Relaxed structures from a DFT study of Si3H8 adsorbed on Si-terminated MnP-type RhSi(011) (axes b < a < c) precovered with 4.4 CH2CHCH2 per nm²

They can include metastable forms and reference structures, such as a clean host or a free molecule. Learned potentials proposed many of the starting structures, and made any amorphous part.

A slab (C21H43Rh48Si51), relaxed in rev-vdW-DF2 with the first 48 atoms held:
163
Lattice="13.2151 0 0 -5.5688 11.9845 0 0 0 27.5" pbc="T T F"
Si 12.645 1.027 6
Si 5.431 1.414 6
Si 7.949 4.023 6
Si 0.735 4.41 6
Si 3.253 7.019 6
Si 9.255 7.406 6
Si -1.443 10.016 6
Si 4.559 10.403 6
Rh 10.353 0.718 6.726
Rh 1.421 2.201 6.726
Rh 5.657 3.714 6.726
Rh 9.94 5.197 6.726
Rh 0.961 6.71 6.726
Rh 5.244 8.194 6.726
Rh -3.735 9.707 6.726
Rh 0.548 11.19 6.726
Rh 3.475 0.243 6.992
Rh 7.711 1.756 6.992
Rh -1.221 3.239 6.992
Rh 3.015 4.752 6.992
Rh 7.298 6.235 6.992
Rh -1.681 7.748 6.992
Rh 2.602 9.231 6.992
Rh 6.838 10.744 6.992
Si 3.701 2.543 7.718
Si 9.702 2.93 7.718
Si -0.995 5.539 7.718
Si 5.006 5.926 7.718
Si 7.524 8.535 7.718
Si 0.31 8.922 7.718
Si 2.828 11.531 7.718
Si -4.386 11.918 7.718
Si 0.161 2.173 8.795
Si 6.162 2.559 8.795
Si 8.68 5.169 8.795
Si 1.466 5.556 8.795
Si 3.984 8.165 8.795
Si -3.23 8.552 8.795
Si -0.712 11.161 8.795
Si 5.289 11.548 8.795
Rh 6.848 0.35 9.521
Rh 11.084 1.863 9.521
Rh 2.152 3.346 9.521
Rh 6.388 4.859 9.521
Rh -2.544 6.343 9.521
Rh 1.692 7.856 9.521
Rh 5.975 9.339 9.521
Rh -3.004 10.852 9.521
Rh 4.247 1.411 9.745
Rh 8.455 2.959 9.749
Rh -0.444 4.415 9.745
Rh 3.741 5.938 9.697
Rh 8.043 7.375 9.747
Rh -0.954 8.921 9.725
Rh 3.362 10.378 9.711
Rh 7.563 11.927 9.707
Si 4.406 3.732 10.441
Si 9.115 0.725 10.456
Si 1.921 1.089 10.489
Si 10.489 4.071 10.494
Si -0.253 6.704 10.54
Si 5.758 7.072 10.499
Si 8.234 9.716 10.457
Si 1.081 10.054 10.468
Si 9.489 6.391 11.64
Si 5.653 0.377 11.708
Si 11.63 0.825 11.706
Si 0.925 3.409 11.72
Si 6.903 3.772 11.681
Si 2.223 6.796 11.691
Si 4.771 9.397 11.696
Si -2.468 9.778 11.718
Rh 3.002 4.545 12.136
Rh 3.29 0.141 12.164
Rh 7.702 1.551 12.177
Rh -1.418 3.173 12.234
Rh -1.686 7.562 12.224
Rh 2.429 9.152 12.212
Rh 6.842 10.584 12.17
Rh 4.965 2.522 12.418
Rh 7.18 6.104 12.372
Rh 4.508 7.116 12.435
Rh 8.789 8.57 12.39
Rh -0.209 10.115 12.401
Rh 4.108 11.569 12.388
Rh 0.677 1.135 12.473
Rh 9.119 4.097 12.479
Rh 0.314 5.558 12.615
Si 2.701 2.292 13.238
Si 5.135 4.91 13.221
Si -1.99 5.33 13.242
Si 9.916 1.879 13.289
Si 0.498 8.011 13.281
Si 6.478 8.375 13.252
Si -4.189 10.893 13.281
Si 1.836 11.281 13.276
C 8.029 6.084 14.413
C 8.964 4.974 14.51
H 2.296 5.969 14.561
H 8.508 7.05 14.623
C 4.826 2.803 14.703
H 5.562 2.003 14.842
H 0.953 3.902 14.781
C 1.223 6.046 14.773
H 8.526 4.031 14.881
C 0.483 4.88 14.873
C 3.407 2.449 15.038
C 5.296 4.183 15.004
C 10.367 5.277 14.958
H 7.111 5.962 14.991
H 6.214 11.98 15.032
C 0.702 7.409 15.091
C 6.24 8.708 15.145
H -2.154 9.401 15.095
H 5.793 9.717 15.146
C 10.283 1.593 15.181
C -3.875 10.775 15.187
C 1.628 11.574 15.173
H 7.317 0.684 15.281
H 6.352 4.193 15.311
H -0.574 11.499 15.274
C 11.639 1.022 15.393
H -0.472 4.903 15.394
H -3.314 11.697 15.424
H 9.508 0.898 15.54
H 3.337 1.47 15.54
H 10.789 4.434 15.525
H -2.765 6.203 15.549
H 3.497 8.649 15.471
H 2.905 3.215 15.649
H -0.29 7.376 15.569
H 7.241 8.784 15.594
C -3.095 9.585 15.63
H 10.163 2.544 15.724
H 4.683 4.72 15.746
H 1.382 8.022 15.691
H -4.843 10.835 15.715
H 2.484 11.105 15.693
C 0.337 11.134 15.771
C -0.53 1.667 15.928
C 5.374 7.747 15.875
H 0.442 1.187 16.042
C 4.039 7.828 15.951
H -0.619 2.692 16.296
H 5.876 6.908 16.372
H 3.452 7.087 16.496
C -3.445 8.758 16.624
H 7.619 2.434 16.719
C 0.219 10.344 16.845
H -2.809 7.921 16.919
H 8.854 8.905 17.203
H -0.757 10.052 17.236
H 7.916 5.932 17.334
H 1.102 9.965 17.367
H 11.022 3.705 17.888
Si 7.169 2.921 18.059
H 5.677 3.002 18.06
Si 8.167 5.005 18.482
H -1.998 6.022 18.568
Si 10.478 4.745 18.812
H 7.607 1.932 19.089
H 7.566 5.624 19.706
H 10.737 4.3 20.214

A slab (C21H43Rh48Si51), relaxed in rev-vdW-DF2 with the first 48 atoms held:
163
Lattice="13.2151 0 0 -5.5688 11.9845 0 0 0 27.5" pbc="T T F"
Si 12.645 1.027 6
Si 5.431 1.414 6
Si 7.949 4.023 6
Si 0.735 4.41 6
Si 3.253 7.019 6
Si 9.255 7.406 6
Si -1.443 10.016 6
Si 4.559 10.403 6
Rh 10.353 0.718 6.726
Rh 1.421 2.201 6.726
Rh 5.657 3.714 6.726
Rh 9.94 5.197 6.726
Rh 0.961 6.71 6.726
Rh 5.244 8.194 6.726
Rh -3.735 9.707 6.726
Rh 0.548 11.19 6.726
Rh 3.475 0.243 6.992
Rh 7.711 1.756 6.992
Rh -1.221 3.239 6.992
Rh 3.015 4.752 6.992
Rh 7.298 6.235 6.992
Rh -1.681 7.748 6.992
Rh 2.602 9.231 6.992
Rh 6.838 10.744 6.992
Si 3.701 2.543 7.718
Si 9.702 2.93 7.718
Si -0.995 5.539 7.718
Si 5.006 5.926 7.718
Si 7.524 8.535 7.718
Si 0.31 8.922 7.718
Si 2.828 11.531 7.718
Si -4.386 11.918 7.718
Si 0.161 2.173 8.795
Si 6.162 2.559 8.795
Si 8.68 5.169 8.795
Si 1.466 5.556 8.795
Si 3.984 8.165 8.795
Si -3.23 8.552 8.795
Si -0.712 11.161 8.795
Si 5.289 11.548 8.795
Rh 6.848 0.35 9.521
Rh 11.084 1.863 9.521
Rh 2.152 3.346 9.521
Rh 6.388 4.859 9.521
Rh -2.544 6.343 9.521
Rh 1.692 7.856 9.521
Rh 5.975 9.339 9.521
Rh -3.004 10.852 9.521
Rh 4.247 1.411 9.744
Rh 8.455 2.959 9.749
Rh -0.445 4.415 9.745
Rh 3.741 5.938 9.697
Rh 8.043 7.375 9.747
Rh -0.954 8.921 9.724
Rh 3.362 10.378 9.712
Rh 7.563 11.927 9.707
Si 4.406 3.732 10.44
Si 9.115 0.725 10.457
Si 1.921 1.089 10.488
Si 10.489 4.071 10.495
Si -0.253 6.704 10.54
Si 5.758 7.071 10.5
Si 8.234 9.716 10.456
Si 1.081 10.054 10.468
Si 9.488 6.391 11.64
Si 5.653 0.376 11.708
Si 11.629 0.826 11.707
Si 0.924 3.408 11.719
Si 6.903 3.772 11.681
Si 2.221 6.795 11.691
Si 4.769 9.397 11.695
Si -2.469 9.777 11.718
Rh 3.001 4.544 12.136
Rh 3.29 0.141 12.164
Rh 7.701 1.551 12.178
Rh -1.419 3.172 12.235
Rh -1.687 7.561 12.223
Rh 2.428 9.15 12.211
Rh 6.841 10.585 12.169
Rh 4.965 2.521 12.417
Rh 7.179 6.104 12.372
Rh 4.508 7.115 12.435
Rh 8.788 8.57 12.39
Rh -0.21 10.114 12.401
Rh 4.108 11.569 12.389
Rh 0.677 1.135 12.472
Rh 9.118 4.098 12.479
Rh 0.312 5.556 12.615
Si 2.7 2.291 13.237
Si 5.135 4.909 13.221
Si -1.992 5.33 13.243
Si 6.478 8.377 13.25
Si 9.914 1.879 13.291
Si 0.497 8.01 13.281
Si -4.19 10.893 13.28
Si 1.835 11.279 13.276
C 8.025 6.086 14.415
C 8.961 4.977 14.511
H 2.289 5.962 14.559
H 8.502 7.053 14.628
C 4.826 2.8 14.701
H 5.559 1.997 14.841
H 0.947 3.894 14.778
C 1.216 6.038 14.77
H 8.524 4.033 14.88
C 0.477 4.872 14.87
H 11.794 0.011 15.028
C 3.406 2.45 15.037
C 5.3 4.178 15.002
C 10.364 5.28 14.959
H 7.106 5.962 14.991
C 0.695 7.401 15.09
C 6.226 8.717 15.14
H -2.183 9.37 15.101
H 5.755 9.715 15.127
C 10.278 1.593 15.183
C -3.877 10.778 15.187
C 1.624 11.563 15.174
H 7.322 0.671 15.29
H 6.358 4.185 15.304
H -0.579 11.503 15.261
C 11.637 1.032 15.4
H -0.478 4.893 15.391
H 3.482 8.572 15.402
H -3.298 11.69 15.418
H 9.508 0.89 15.537
H 3.333 1.474 15.542
H 10.785 4.437 15.527
H -2.766 6.207 15.549
H 2.906 3.22 15.645
H -0.3 7.367 15.563
H 7.222 8.82 15.593
C -3.12 9.575 15.636
H 10.146 2.541 15.729
H 4.693 4.716 15.748
H 1.372 8.01 15.698
H -4.843 10.86 15.715
H 2.473 11.082 15.694
C 0.325 11.13 15.762
C 5.377 7.743 15.872
C 4.038 7.78 15.913
C -0.543 1.68 15.955
H 0.433 1.207 16.071
H -0.645 2.699 16.334
H 5.895 6.931 16.397
H 3.462 7.031 16.46
C -3.486 8.76 16.634
H 7.598 2.412 16.72
C 0.195 10.337 16.832
H -2.868 7.911 16.931
H 8.817 8.928 17.213
H -0.785 10.05 17.217
H 7.877 5.907 17.337
H 1.072 9.95 17.359
H 10.984 3.7 17.904
H 5.642 2.97 18.045
Si 7.134 2.895 18.057
Si 8.121 4.982 18.488
H -2.051 6.013 18.602
Si 10.431 4.73 18.833
H 7.567 1.907 19.09
H 7.509 5.602 19.705
H 10.682 4.277 20.233

A slab (C21H43Rh48Si51), relaxed in rev-vdW-DF2 with the first 48 atoms held:
163
Lattice="13.2151 0 0 -5.5688 11.9845 0 0 0 27.5" pbc="T T F"
Si 12.645 1.027 6
Si 5.431 1.414 6
Si 7.949 4.023 6
Si 0.735 4.41 6
Si 3.253 7.019 6
Si 9.255 7.406 6
Si -1.443 10.016 6
Si 4.559 10.403 6
Rh 10.353 0.718 6.726
Rh 1.421 2.201 6.726
Rh 5.657 3.714 6.726
Rh 9.94 5.197 6.726
Rh 0.961 6.71 6.726
Rh 5.244 8.194 6.726
Rh -3.735 9.707 6.726
Rh 0.548 11.19 6.726
Rh 3.475 0.243 6.992
Rh 7.711 1.756 6.992
Rh -1.221 3.239 6.992
Rh 3.015 4.752 6.992
Rh 7.298 6.235 6.992
Rh -1.681 7.748 6.992
Rh 2.602 9.231 6.992
Rh 6.838 10.744 6.992
Si 3.701 2.543 7.718
Si 9.702 2.93 7.718
Si -0.995 5.539 7.718
Si 5.006 5.926 7.718
Si 7.524 8.535 7.718
Si 0.31 8.922 7.718
Si 2.828 11.531 7.718
Si -4.386 11.918 7.718
Si 0.161 2.173 8.795
Si 6.162 2.559 8.795
Si 8.68 5.169 8.795
Si 1.466 5.556 8.795
Si 3.984 8.165 8.795
Si -3.23 8.552 8.795
Si -0.712 11.161 8.795
Si 5.289 11.548 8.795
Rh 6.848 0.35 9.521
Rh 11.084 1.863 9.521
Rh 2.152 3.346 9.521
Rh 6.388 4.859 9.521
Rh -2.544 6.343 9.521
Rh 1.692 7.856 9.521
Rh 5.975 9.339 9.521
Rh -3.004 10.852 9.521
Rh 4.247 1.411 9.744
Rh 8.455 2.959 9.749
Rh -0.444 4.415 9.745
Rh 3.741 5.938 9.697
Rh 8.043 7.375 9.747
Rh -0.954 8.921 9.724
Rh 3.362 10.379 9.711
Rh 7.563 11.927 9.707
Si 4.406 3.732 10.44
Si 9.115 0.725 10.456
Si 1.921 1.089 10.488
Si 10.489 4.071 10.494
Si -0.253 6.704 10.54
Si 5.758 7.071 10.499
Si 8.234 9.716 10.456
Si 1.082 10.054 10.468
Si 9.489 6.392 11.64
Si 5.653 0.377 11.708
Si 11.63 0.826 11.706
Si 0.925 3.409 11.72
Si 6.904 3.773 11.681
Si 2.222 6.795 11.691
Si 4.771 9.397 11.695
Si -2.468 9.778 11.718
Rh 3.002 4.545 12.136
Rh 3.29 0.141 12.164
Rh 7.702 1.551 12.177
Rh -1.419 3.173 12.234
Rh -1.686 7.562 12.224
Rh 2.429 9.151 12.211
Rh 6.842 10.585 12.169
Rh 4.965 2.522 12.417
Rh 7.18 6.104 12.372
Rh 4.508 7.116 12.435
Rh 8.789 8.57 12.39
Rh -0.209 10.115 12.401
Rh 4.109 11.569 12.389
Rh 0.677 1.135 12.473
Rh 9.119 4.098 12.479
Rh 0.314 5.557 12.616
Si 2.701 2.291 13.238
Si 5.135 4.91 13.22
Si -1.991 5.33 13.243
Si 9.916 1.879 13.29
Si 0.498 8.011 13.281
Si 6.478 8.376 13.251
Si -4.189 10.893 13.281
Si 1.836 11.28 13.276
C 8.027 6.085 14.415
C 8.963 4.976 14.511
H 2.295 5.966 14.56
H 8.505 7.052 14.626
C 4.826 2.802 14.701
H 5.562 2.001 14.841
H 0.952 3.9 14.78
C 1.222 6.043 14.772
H 8.526 4.032 14.881
C 0.482 4.878 14.873
H 11.791 0.004 15.028
C 3.407 2.449 15.037
C 5.298 4.181 15.003
C 10.367 5.279 14.959
H 7.109 5.961 14.991
C 0.701 7.406 15.091
C 6.233 8.714 15.142
H -2.168 9.384 15.097
H 5.769 9.716 15.134
C 10.282 1.593 15.182
C -3.874 10.777 15.187
C 1.627 11.568 15.173
H 7.32 0.677 15.285
H 6.355 4.19 15.308
H -0.575 11.499 15.268
C 11.641 1.027 15.394
H -0.474 4.9 15.393
H 3.492 8.603 15.443
H -3.302 11.693 15.42
H 9.511 0.893 15.54
H 3.336 1.472 15.54
H 10.789 4.437 15.527
H -2.764 6.206 15.549
H 2.906 3.217 15.647
H -0.292 7.373 15.567
H 7.233 8.812 15.591
C -3.107 9.579 15.632
H 10.157 2.542 15.727
H 4.687 4.719 15.746
H 1.38 8.018 15.693
H -4.84 10.849 15.716
H 2.48 11.094 15.693
C 0.333 11.131 15.767
C -0.533 1.674 15.937
C 5.382 7.745 15.879
C 4.045 7.8 15.94
H 0.441 1.198 16.051
H -0.629 2.696 16.311
H 5.897 6.924 16.391
H 3.467 7.055 16.49
C -3.465 8.758 16.628
H 7.609 2.423 16.714
C 0.209 10.339 16.839
H -2.839 7.914 16.924
H 8.836 8.916 17.207
H -0.768 10.049 17.227
H 7.9 5.916 17.336
H 1.09 9.956 17.363
H 11.005 3.701 17.896
H 5.659 2.984 18.046
Si 7.151 2.905 18.053
Si 8.144 4.989 18.485
H -2.024 6.012 18.6
Si 10.454 4.731 18.827
H 7.585 1.914 19.083
H 7.536 5.608 19.705
H 10.705 4.273 20.226

A slab (C21H43Rh48Si51), relaxed in rev-vdW-DF2 with the first 48 atoms held:
163
Lattice="13.2151 0 0 -5.5688 11.9845 0 0 0 27.5" pbc="T T F"
Si 12.645 1.027 6
Si 5.431 1.414 6
Si 7.949 4.023 6
Si 0.735 4.41 6
Si 3.253 7.019 6
Si 9.255 7.406 6
Si -1.443 10.016 6
Si 4.559 10.403 6
Rh 10.353 0.718 6.726
Rh 1.421 2.201 6.726
Rh 5.657 3.714 6.726
Rh 9.94 5.197 6.726
Rh 0.961 6.71 6.726
Rh 5.244 8.194 6.726
Rh -3.735 9.707 6.726
Rh 0.548 11.19 6.726
Rh 3.475 0.243 6.992
Rh 7.711 1.756 6.992
Rh -1.221 3.239 6.992
Rh 3.015 4.752 6.992
Rh 7.298 6.235 6.992
Rh -1.681 7.748 6.992
Rh 2.602 9.231 6.992
Rh 6.838 10.744 6.992
Si 3.701 2.543 7.718
Si 9.702 2.93 7.718
Si -0.995 5.539 7.718
Si 5.006 5.926 7.718
Si 7.524 8.535 7.718
Si 0.31 8.922 7.718
Si 2.828 11.531 7.718
Si -4.386 11.918 7.718
Si 0.161 2.173 8.795
Si 6.162 2.559 8.795
Si 8.68 5.169 8.795
Si 1.466 5.556 8.795
Si 3.984 8.165 8.795
Si -3.23 8.552 8.795
Si -0.712 11.161 8.795
Si 5.289 11.548 8.795
Rh 6.848 0.35 9.521
Rh 11.084 1.863 9.521
Rh 2.152 3.346 9.521
Rh 6.388 4.859 9.521
Rh -2.544 6.343 9.521
Rh 1.692 7.856 9.521
Rh 5.975 9.339 9.521
Rh -3.004 10.852 9.521
Rh 4.247 1.408 9.739
Rh -0.447 4.415 9.746
Rh 3.742 5.937 9.694
Rh -0.955 8.919 9.726
Rh 3.364 10.381 9.706
Rh 7.563 11.927 9.707
Rh 8.453 2.957 9.756
Rh 8.046 7.376 9.75
Si 4.41 3.729 10.437
Si 9.106 0.73 10.465
Si 1.927 1.087 10.48
Si 10.486 4.073 10.497
Si -0.26 6.704 10.547
Si 5.765 7.068 10.495
Si 8.237 9.716 10.461
Si 1.075 10.062 10.461
Si 9.49 6.397 11.646
Si 5.654 0.373 11.727
Si 11.625 0.831 11.709
Si 0.917 3.415 11.717
Si 6.907 3.77 11.687
Si 2.224 6.79 11.677
Si 4.776 9.399 11.683
Si -2.468 9.777 11.724
Rh 2.995 4.543 12.125
Rh 3.291 0.142 12.163
Rh 7.696 1.538 12.211
Rh -1.421 3.176 12.238
Rh -1.682 7.563 12.244
Rh 2.439 9.147 12.172
Rh 6.842 10.591 12.169
Rh 4.96 2.53 12.411
Rh 7.178 6.108 12.388
Rh 4.507 7.113 12.418
Rh 8.785 8.575 12.402
Rh -0.205 10.11 12.406
Rh 4.113 11.57 12.386
Rh 0.674 1.136 12.453
Rh 9.118 4.102 12.483
Rh 0.315 5.566 12.624
Si 2.688 2.295 13.22
Si 5.13 4.913 13.214
Si 9.906 1.883 13.299
Si -1.992 5.328 13.255
Si 0.531 8.005 13.272
Si 6.465 8.386 13.254
Si -4.188 10.902 13.277
Si 1.845 11.255 13.291
C 8.011 6.104 14.439
C 8.947 4.993 14.515
H 2.339 5.88 14.536
H 8.498 7.069 14.64
C 4.776 2.833 14.709
H 5.514 2.027 14.781
H 0.863 3.907 14.814
C 1.278 6.029 14.768
H 8.508 4.046 14.866
C 0.464 4.917 14.899
H 11.868 0.134 15.018
C 3.371 2.452 15.03
C 5.247 4.201 15.012
C 10.352 5.287 14.966
H 7.097 5.991 15.032
C 0.856 7.429 15.083
H 3.925 8.601 15.052
C 6.119 8.71 15.134
H -1.855 9.989 15.133
C 10.251 1.61 15.194
H 6.139 9.812 15.208
C -3.898 10.802 15.188
C 1.804 11.114 15.224
H 6.295 4.212 15.343
H -0.48 5.013 15.432
H 9.506 0.869 15.527
C 11.629 1.114 15.45
H 3.323 1.456 15.499
H 10.764 4.444 15.541
H -2.775 6.216 15.55
H 1.302 10.164 15.463
H 2.873 10.995 15.495
H -3.605 11.827 15.473
H 2.844 3.195 15.648
H 1.635 8.005 15.601
C 4.797 8.186 15.577
C -2.843 9.833 15.589
H 10.059 2.548 15.741
H 4.618 4.761 15.72
H -0.083 7.46 15.66
H -4.857 10.575 15.684
H 6.941 8.321 15.756
H 7.243 1.227 15.868
C 6.756 0.25 15.976
C -0.629 1.772 16.119
H 0.366 1.345 16.257
C -3.015 8.81 16.435
C 4.602 7.27 16.536
H -0.813 2.752 16.567
H 7.782 3.221 16.742
H -2.192 8.141 16.696
C 5.668 0.153 16.751
H 3.6 6.929 16.805
H -3.977 8.619 16.918
H -0.418 11.186 16.898
H 5.438 6.841 17.095
H 5.26 1.023 17.27
H 7.867 6.558 17.946
Si 7.886 3.369 18.228
H 10.1 5.652 18.216
H 9.001 0.378 18.488
H 10.738 2.071 18.692
Si 8.68 5.531 18.669
H 6.505 3.208 18.783
Si 9.334 1.718 19.055
H 8.624 5.825 20.132
H 9.226 1.664 20.544

A slab (C21H43Rh48Si51), relaxed in rev-vdW-DF2 with the first 48 atoms held:
163
Lattice="13.2151 0 0 -5.5688 11.9845 0 0 0 27.5" pbc="T T F"
Si 12.645 1.027 6
Si 5.431 1.414 6
Si 7.949 4.023 6
Si 0.735 4.41 6
Si 3.253 7.019 6
Si 9.255 7.406 6
Si -1.443 10.016 6
Si 4.559 10.403 6
Rh 10.353 0.718 6.726
Rh 1.421 2.201 6.726
Rh 5.657 3.714 6.726
Rh 9.94 5.197 6.726
Rh 0.961 6.71 6.726
Rh 5.244 8.194 6.726
Rh -3.735 9.707 6.726
Rh 0.548 11.19 6.726
Rh 3.475 0.243 6.992
Rh 7.711 1.756 6.992
Rh -1.221 3.239 6.992
Rh 3.015 4.752 6.992
Rh 7.298 6.235 6.992
Rh -1.681 7.748 6.992
Rh 2.602 9.231 6.992
Rh 6.838 10.744 6.992
Si 3.701 2.543 7.718
Si 9.702 2.93 7.718
Si -0.995 5.539 7.718
Si 5.006 5.926 7.718
Si 7.524 8.535 7.718
Si 0.31 8.922 7.718
Si 2.828 11.531 7.718
Si -4.386 11.918 7.718
Si 0.161 2.173 8.795
Si 6.162 2.559 8.795
Si 8.68 5.169 8.795
Si 1.466 5.556 8.795
Si 3.984 8.165 8.795
Si -3.23 8.552 8.795
Si -0.712 11.161 8.795
Si 5.289 11.548 8.795
Rh 6.848 0.35 9.521
Rh 11.084 1.863 9.521
Rh 2.152 3.346 9.521
Rh 6.388 4.859 9.521
Rh -2.544 6.343 9.521
Rh 1.692 7.856 9.521
Rh 5.975 9.339 9.521
Rh -3.004 10.852 9.521
Rh 4.247 1.408 9.739
Rh -0.446 4.415 9.747
Rh 3.741 5.937 9.694
Rh 8.046 7.376 9.75
Rh -0.955 8.919 9.728
Rh 3.364 10.381 9.707
Rh 7.563 11.928 9.705
Rh 8.454 2.958 9.756
Si 4.409 3.73 10.438
Si 9.107 0.73 10.463
Si 1.929 1.088 10.475
Si 10.487 4.073 10.498
Si 5.766 7.067 10.493
Si 8.238 9.716 10.46
Si 1.076 10.061 10.463
Si -0.261 6.704 10.551
Si 9.493 6.396 11.648
Si 5.652 0.374 11.723
Si 11.623 0.832 11.71
Si 0.919 3.419 11.719
Si 6.906 3.769 11.685
Si 2.223 6.791 11.679
Si 4.774 9.399 11.682
Si -2.467 9.777 11.727
Rh 2.997 4.544 12.129
Rh 3.289 0.142 12.161
Rh 7.696 1.539 12.206
Rh -1.42 3.177 12.24
Rh 2.439 9.149 12.177
Rh 6.841 10.591 12.164
Rh -1.682 7.564 12.251
Rh 0.674 1.137 12.444
Rh 4.96 2.53 12.411
Rh 7.18 6.105 12.384
Rh 4.507 7.111 12.416
Rh 8.786 8.576 12.401
Rh -0.205 10.112 12.408
Rh 4.113 11.571 12.385
Rh 9.116 4.1 12.484
Rh 0.315 5.568 12.628
Si 2.687 2.294 13.222
Si 5.133 4.911 13.219
Si 6.465 8.38 13.242
Si 9.905 1.887 13.3
Si -1.993 5.327 13.264
Si 0.533 8.006 13.278
Si -4.192 10.906 13.277
Si 1.842 11.268 13.287
C 8.017 6.102 14.435
C 8.94 4.98 14.522
H 2.342 5.877 14.544
H 8.518 7.063 14.622
C 4.783 2.824 14.703
H 5.514 2.012 14.775
H 0.856 3.911 14.824
C 1.282 6.031 14.776
H 8.488 4.041 14.883
C 0.462 4.923 14.907
H 12.056 0.373 14.962
C 3.375 2.451 15.029
C 5.267 4.188 15.013
C 10.348 5.259 14.973
H 7.103 6.008 15.031
C 0.865 7.434 15.088
H 3.947 8.521 15.107
C 6.133 8.726 15.116
H 6.102 9.831 15.148
C 10.239 1.586 15.19
H -1.843 10.13 15.18
C -3.931 10.827 15.192
C 1.794 11.133 15.218
H 6.319 4.189 15.334
H -0.482 5.022 15.439
H 9.593 0.735 15.459
C 11.66 1.255 15.483
H 3.324 1.458 15.504
H 10.76 4.399 15.522
H 1.241 10.21 15.454
H 2.855 10.945 15.48
H -3.702 11.869 15.481
H 2.854 3.2 15.644
H -2.773 6.173 15.581
H 1.648 8.01 15.601
C 4.851 8.163 15.619
C -2.833 9.914 15.608
H 4.65 4.746 15.733
H -0.07 7.469 15.67
H 6.99 8.403 15.729
H -4.884 10.549 15.671
H 9.901 2.455 15.782
H 7.354 1.244 15.906
C 6.819 0.289 15.999
C -0.742 1.934 16.303
C -2.969 8.864 16.429
H 0.293 1.623 16.462
C 4.725 7.28 16.619
H -2.117 8.235 16.694
C 5.744 0.225 16.795
H -1.083 2.815 16.855
H 3.747 6.912 16.936
H -3.93 8.612 16.885
H -0.384 11.279 16.929
H 5.596 6.906 17.166
H 5.388 1.099 17.344
H 6.47 10.469 17.376
H 2.33 9.4 17.635
H 9.274 0.767 18.015
Si 6.245 10.961 18.765
Si 2.495 9.958 19.009
Si 4.044 11.723 19.047
H 12.804 0.057 19.056
H 1.161 10.404 19.512
H 6.492 9.827 19.708
H 2.988 8.861 19.896
H 9.518 0.398 20.39
